{"compound": "Al2PtBa", "space_group": "Cmcm", "method": "r2SCAN meta-GGA", "D(E) averaged from about 0.4 eV below to about 0.4 eV above EF [states/eV per atom]": 0.501}